- wurtzite beryllium monosulfide in P6$_{3}$mc: r2SCAN distance to the next valence band 0.00 eV
- Ga$_{2}$IrPd in P4/mmm: r2SCAN unscreened plasma energy of free electrons 6.26 eV, least unscreened plasma energy over polarisations 5.53 eV, lowest plasmon 18.67 eV, sunlight absorbed by an opaque piece 43 %, daylight through a 10 nm film 28 %, width of hyperbolic range 0.00 eV
- CrNb$_{5}$Ru$_{4}$ in P4/mmm: r2SCAN volume 15.6 Å³ per atom
- Ba$_{3}$SeTe$_{2}$ in P$\bar{3}$m1: GW (G0W0 from r2SCAN) theoretical band gap 3.06 eV
- ScZr2SnC in P4/mmm: r2SCAN mean Bader charge (Sc) 1.48 e, mean Bader charge (Zr) 1.35 e, mean Bader charge (Sn) -1.85 e, mean Bader charge (C) -2.33 e
- LaCuGa5 in P4/mmm: r2SCAN interband ε2 (3 eV) 11, interband ε2 (5 eV) 6.4
- Cd$_{2}$Na$_{3}$O$_{6}$U in C2/m: r2SCAN+U nearest neighbours (U–O) 2.17 Å, nearest neighbours (Cd–O) 2.34 Å, nearest neighbours (Na–O) 2.40 Å
- As$_{4}$FO$_{6}$Rb in P6/mmm: r2SCAN+rVV10 shifted to the HSE06 gap refractive index at 589 nm (across c) 1.87, refractive index at 589 nm (along c) 1.74
- InLa$_{2}$Ni$_{4}$Sb$_{3}$ in P$\bar{4}$m2: r2SCAN states at the Fermi level per eV per atom of its element (La 5d) 0.53, states at the Fermi level per eV per atom of its element (La 4f) 0.095, states at the Fermi level per eV per atom of its element (Ni 3d) 0.50, states at the Fermi level per eV per atom of its element (In 5s) 0.064, states at the Fermi level per eV per atom of its element (In 5p) 0.31, states at the Fermi level per eV per atom of its element (Sb 5s) 0.025
- RbInF4·2H2O in C2/c: r2SCAN energy above hull 0.0 meV/atom, cohesive energy 3.81 eV/atom, density 3.46 g/cm³
- P$_{3}$Re in Pnma: r2SCAN mean electron effective mass 0.58 electron masses
- CsCmPo2 in R-3m: r2SCAN+rVV10 energy above hull 0.0 meV/atom, cohesive energy 3.77 eV/atom, density 7.74 g/cm³, net moment 0.00 μB per formula unit, formation energy with spin-orbit coupling -1.212 eV/atom
- LaCuNb2O7Cl in Pbam: r2SCAN mean electron effective mass 2.30 electron masses
- Na5LaMo4O16 in I41/a: r2SCAN mean Bader charge (Na) 0.90 e, mean Bader charge (La) 2.28 e, mean Bader charge (Mo) 2.72 e, mean Bader charge (O) -1.10 e
- CFeSc$_{2}$Sn in P4/mmm: r2SCAN absorption of a small sphere in water (400 to 700 nm) 14 μm²/μm³, absorption of a small sphere in water (700 to 1350 nm) 6.5 μm²/μm³
- Al$_{3}$HfIr$_{2}$NiZr$_{2}$ in Amm2: r2SCAN states at the Fermi level 0.42 per eV per atom
- Al$_{5}$Ba$_{2}$GeSr$_{3}$ in P$\bar{6}$m2: r2SCAN elastic constant (C11) 65.1 GPa, elastic constant (C12) 25.3 GPa, elastic constant (C13) 19.7 GPa, elastic constant (C33) 69.2 GPa, elastic constant (C44) 23.3 GPa
- bismuth tetratitanate in C2/m: r2SCAN density 6.29 g/cm³ [measured: Bi2Ti4O11 (C2/c): density = 6.1 g/cm³ (single crystal, pycnometric)]
- MnO$_{10}$Pa$_{4}$ in I4/m: r2SCAN sizes of spin moments (with spin-orbit coupling, Mn) 4.40 μB, sizes of spin moments (with spin-orbit coupling, Pa) 0.26 μB, net spin moment (with spin-orbit coupling) 3.55 μB per formula unit
- Cu$_{7}$Mn$_{11}$O$_{24}$ in P1: r2SCAN+U formation energy -1.58 eV per atom
- CaLa2Ni2Pt7 in R-3m: r2SCAN states at the Fermi level 0.49 per eV per atom
- BiLaSr in I4/mmm: r2SCAN+rVV10 permittivity at 633 nm (ε1) 8.6, permittivity at 633 nm (ε2) 8.5
- AlMo4Te4Se4 in F-43m: r2SCAN mean Bader charge (Al) 2.02 e, mean Bader charge (Mo) 0.93 e, mean Bader charge (Te) -0.84 e, mean Bader charge (Se) -0.59 e
- dihydrogen sulfide in Pbcm: r2SCAN+rVV10 elastic constant (C11) 15.4 GPa, elastic constant (C12) 6.3 GPa, elastic constant (C13) 4.9 GPa, elastic constant (C22) 20.5 GPa, elastic constant (C23) -0.6 GPa, elastic constant (C33) 19.2 GPa
- C6H15NO4 in C2: r2SCAN+rVV10 electron mass (along a) 2.5 m_e, electron mass (along b) 4.7 m_e
- AgGaPd$_{6}$ in P4/mmm: r2SCAN unscreened plasma energy of free electrons 5.53 eV, least unscreened plasma energy over polarisations 5.36 eV, plasmonic quality −ε1/ε2 at 633 nm 0.52, sunlight absorbed by an opaque piece 32 %, daylight through a 10 nm film 27 %, width of hyperbolic range 0.00 eV
- InS$_{6}$Tb$_{3}$ in Pnnm: r2SCAN (remark: 4f levels left out) gap slope with pressure -28.6 meV/GPa, theoretical gap slope with log volume 2.48 eV, theoretical least direct gap slope with log volume 2.48 eV, hydrostatic bulk modulus 86.6 GPa
- Cs3Ho3PuS8 in R-3m: r2SCAN+rVV10 shifted to the HSE06 gap (remark: 4f levels left out) theoretical onset above band gap 0.20 eV, onset of direct absorption at 10 per μm 3.98 eV, direct absorption at 589 nm 0.19 per μm, efficiency of an ideal solar cell 0.5 μm thick by direct absorption 17.2 %
- ordered Sr$_{0.5}$Ca$_{0.5}$S$_{3}$ in C2: r2SCAN distance to the next valence band 0.88 eV
- Ag2GeO2F2 in C2/m: r2SCAN mean electron effective mass 0.35 electron masses
- CaY2H8 in Immm: HSE06 theoretical band gap 1.31 eV
- Ca$_{2}$CoF$_{8}$Sr in P2/m: HSE06 sizes of the largest moments within atomic spheres (Co) 2.73 μB